Task: estimate the PBEsol result for Cr2RhAu5 [I4/mmm].
Answer: net magnetic moment 1.0 μB per atom

Q: What does DD-r2SCANH+SOC give for Sr<sub>2</sub>As<sub>2</sub>O<sub>2</sub>S<sub>3</sub> [C2/m]?
A: The calculated smallest direct gap is 2.078 eV.

Task: estimate the PBEsol result for Ag<sub>2</sub>GaBSe<sub>4</sub> [I-4].
Answer: lattice constant a 5.773 Å, lattice constant c 10.28 Å, density 5.938 g/cm³, mean distance to the nearest neighbour 2.249 Å and mean distance from Se to its nearest neighbour 2.070 Å

Q: What does PET-OMat-S (machine-learned potential) give for GaAl<sub>2</sub>PAs<sub>2</sub> [I-4m2]?
A: The lowest optical phonon at the zone centre (negative if imaginary) is 80.41 cm⁻¹.

Task: estimate the r²SCAN result for LaGeTaO<sub>6</sub> [P-31c].
Answer: lowest optical phonon at the zone centre (negative if imaginary) 75.55 cm⁻¹, mean electronic relative permittivity 4.055, long-wavelength refractive index (mean over directions) 2.014 and birefringence (extraordinary less ordinary index) -0.122

Task: estimate the r²SCAN result for In<sub>6</sub>AsP<sub>2</sub>Sb<sub>3</sub> [C2/m].
Answer: formation energy -0.1 eV per atom

Task: estimate the mBEEF result for K<sub>2</sub>PI<sub>5</sub> [I4mm].
Answer: mean electron effective mass 0.53 electron masses

Q: What does PET-OMAD-S (machine-learned potential) give for HfSn<sub>2</sub>GeO<sub>8</sub> [C2/m]?
A: The bulk modulus is 202 GPa.

Q: What does TASK give for RbNaLi<sub>2</sub>Te<sub>2</sub> [P4mm]?
A: The mean electron effective mass is 0.36 electron masses.

Q: What does N12 give for Nb<sub>2</sub>W<sub>3</sub>Mo<sub>4</sub> [P-3m1]?
A: The volume is 16 Å³ per atom.

Task: estimate the PBEsol result for Cd<sub>4</sub>HgSe<sub>2</sub>Te<sub>3</sub> [R3m].
Answer: formation energy -0.4 eV per atom

Task: estimate the HSE06 result for Zr<sub>4</sub>SiC<sub>2</sub>S [P-6m2].
Answer: calculated band gap 0.0 eV

Task: estimate the HSE06 result for AcCuSeO<sub>6</sub> [P312] (fixed AcCuTeO<sub>6</sub> cell).
Answer: lowest optical phonon at the zone centre (negative if imaginary) 89.56 cm⁻¹

Task: estimate the WC+SOC result for LaAlSe<sub>2</sub> [Pm] (remark: doubtful: the gap is so narrow that the bands may be crossed or inverted).
Answer: calculated band gap 0.1 eV

Q: What does GLLB-SC give for Mg<sub>3</sub>PI<sub>3</sub> [Pm] (remark: doubtful)?
A: The hole mass (harmonic mean over directions) is 0.793 m_e.

Q: What does MACE-MPA-0 (machine-learned potential) give for Zr<sub>2</sub>V<sub>3</sub>Cr [R-3m] (remark: doubtful: it relaxed to a cell whose proportions differ from the given one's by over 8%)?
A: The elastic constant C44 is 36.74 GPa, the Poisson's ratio (Hill average) is 0.385, the longitudinal speed of sound in a polycrystal is 5.227 km/s, the transverse speed of sound in a polycrystal is 2.260 km/s and the elastic Debye temperature is 299.9 K.

When Ta2Al3 (phase not stated) is measured, the formation enthalpy is -94.6 kJ/mol (298 K, Knudsen effusion mass spectrometry).
Q: What does PET-OMAD-S (machine-learned potential) give for Ta2Al3 [Fdd2]?
A: The formation energy is -0.2 eV per atom.

Q: What does PBEsol give for Cr<sub>2</sub>Co [Fd-3m] (-1% (111) biaxial strain) (remark: doubtful: the average over energy may be far from the value at the Fermi level itself, and can even change the other way)?
A: The density of states within about 0.2 eV of the Fermi level is 1.064 states/eV per atom.

Q: What does PBEsol give for Ba<sub>2</sub>LaNbO<sub>6</sub> [R-3] (fixed Ba<sub>2</sub>LaBiO<sub>6</sub> cell) (remark: without LO-TO splitting)?
A: The highest zone-center phonon frequency is 707 cm⁻¹.

Task: estimate the PET-OMat-S+D3(BJ) (machine-learned potential) result for Hg₄SSeTe₂ [I-42m] (+2.4% uniaxial strain along [110]).
Answer: volume 31 Å³ per atom

Q: What does HSE06 give for RhTeS<sub>2</sub> [C2/m] (+0.8% (001) biaxial strain)?
A: The volume is 21 Å³ per atom.

Q: What does HSE06 give for ZnPd<sub>2</sub>Cu [Fm-3m] (+1.6% (110) biaxial strain)?
A: The density of states within about 0.2 eV of the Fermi level is 0.124 states/eV per atom, the energy relative to the unstrained cell is 5.437 meV/atom and the mean in-plane stress, positive in tension is 3.834 GPa.

Task: estimate the PBEsol result for Ga<sub>2</sub>Al<sub>2</sub>P<sub>3</sub>Sb [C2] (pressurized to 6 GPa).
Answer: volume 21 Å³ per atom

Task: estimate the PBEsol result for ordered In<sub>0.5</sub>Ga<sub>0.5</sub>N [P3m1] (pressurized to 6 GPa).
Answer: lowest optical phonon at the zone centre (negative if imaginary) 101.2 cm⁻¹, mean lattice thermal conductivity at 300 K 90.44 W/(m K), lattice thermal conductivity across the c axis at 300 K 98.04 W/(m K), lattice thermal conductivity along the c axis at 300 K 75.23 W/(m K) and mean lattice thermal conductivity at 300 K with a single isotope of each element 95.27 W/(m K)